DFT results

Cs2CuScCl6 (Fm-3m, No. 225) was studied in r2SCAN+rVV10, where its magnetic moment equals 0.00 μB per atom.
Sc3TlC (Pm-3m) was studied in r²SCAN, where its bulk modulus B0 equals 105 GPa.